First-principles data

At the r2SCAN level, CrB3 in R-3m, no. 166 shows a formation energy of -0.19 eV atom⁻¹.
At the HSE06 level, MgMnO3 in R-3 (remark: not the ground state) shows a formation energy of -2.17 eV atom⁻¹.
According to rVV10, RaGa2H6 in R3m, no. 160 has a formation energy of -0.08 eV atom⁻¹.
At the mBEEF level, Mn2Fe4Al3Sn3 in Imm2, no. 44 (remark: doubtful: it includes the strain energy of another functional's geometry) shows a formation energy of -0.10 eV atom⁻¹.
At the PET-OMat-S (machine-learned potential) level, CdInAlSe3Te in P1, no. 1 shows a formation energy of -0.63 eV atom⁻¹.
At the PBEsol level, YRu2Ge2 in I4/mmm, no. 139 shows a formation energy of -0.67 eV atom⁻¹.
At the r²SCAN+SOC level, GaAl4N5 in I-4, no. 82 (remark: doubtful: it includes the strain energy of another functional's geometry) shows a formation energy of -1.41 eV atom⁻¹.
At the HSE06 level, La2Al2TeSe3 in Pm, no. 6 shows a formation energy of -1.49 eV atom⁻¹.
According to PBEsol, Cd8S2Te5Se in P1, no. 1 has a formation energy of -0.46 eV atom⁻¹.
According to r2SCAN, CuInSn in P4_2/mmc, no. 131 has a formation energy of -0.01 eV atom⁻¹.
According to r2SCAN, LiTl4F5 in I4/m, no. 87 has a formation energy of -2.13 eV atom⁻¹.
At the SOGGA11 level, Pb6SnTe7 in R-3m, no. 166 (remark: doubtful: it includes the strain energy of another functional's geometry) shows a formation energy of -0.47 eV atom⁻¹.
At the r2SCAN level, ZnGeO3 in Amm2, no. 38 shows a formation energy of -1.71 eV atom⁻¹.
At the r²SCAN+D3(BJ)-ATM level, TiSiO4 in I-4m2, no. 119 shows a formation energy of -3.05 eV atom⁻¹.
At the LDA level, MnAlPb in I4mm, no. 107 (remark: doubtful: it relaxed to a cell whose proportions differ from the given one's by over 8%) shows a formation energy of 0.29 eV atom⁻¹.
At the HSE06 level, BiCu2Sn4 in R-3m, no. 166 shows a formation energy of 0.08 eV atom⁻¹.
According to PET-MAD-S 1.6 (machine-learned potential), V2Al3 in P4/m has a formation energy of -0.27 eV atom⁻¹.
According to r2SCAN, YScAg4 in C2/m has a formation energy of -0.31 eV atom⁻¹.
At the SevenNet-l3i5 (machine-learned potential) level, Ca6MgCd3In2 in I4mm, no. 107 shows a formation energy of -0.36 eV atom⁻¹.
At the PET-OMat-S+D3(BJ) (machine-learned potential) level, CsRbPb2I6 in Pmn2_1, no. 31 shows a formation energy of -1.31 eV atom⁻¹.
At the optB88-vdW level, W2GeSi3 in P4/mmm (remark: doubtful: it includes the strain energy of another functional's geometry) shows a formation energy of -0.05 eV atom⁻¹.
According to PET-MAD-S 1.6 (machine-learned potential), Zn3Ag in P-6m2 has a formation energy of -0.03 eV atom⁻¹. As measured, Zn3Ag (P63/mmc) has a formation enthalpy of -21.8 kJ/mol (298 K).
At the r2SCAN level, LiAsN2 in I-42d, no. 122 shows a formation energy of -0.25 eV atom⁻¹.
At the MACE-MPA-0+D3(BJ) (machine-learned potential) level, double perovskite LiBa2ReO6 in Fm-3m shows a formation energy of -2.56 eV atom⁻¹.
At the HSE06 level, PdAl4Si in I4_1/amd, no. 141 (remark: doubtful: it includes the strain energy of another functional's geometry) shows a formation energy of -0.38 eV atom⁻¹.
At the PBEsol level, NaPSSe2 in Immm, no. 71 shows a formation energy of -0.41 eV atom⁻¹.
At the LDA level, Sn3TiS7Te in P3m1, no. 156 (remark: doubtful: it includes the strain energy of another functional's geometry) shows a formation energy of -0.75 eV atom⁻¹.
According to r2SCAN, AlGa3S6 in P1, no. 1 has a formation energy of -0.94 eV atom⁻¹.
At the PBEsol level, La4SeO3 in Pm-3m, no. 221 shows a formation energy of -2.40 eV atom⁻¹.
According to HSE06, Ti2C in P-31m (remark: doubtful: it includes the strain energy of another functional's geometry) has a formation energy of -0.70 eV atom⁻¹.
At the r2SCAN level, Li3NbSe2Te2 in Cmm2, no. 35 shows a formation energy of -0.99 eV atom⁻¹.
According to LDA, Ir2Co4AlGa5 in I4/mmm (remark: doubtful: it includes the strain energy of another functional's geometry) has a formation energy of -0.44 eV atom⁻¹.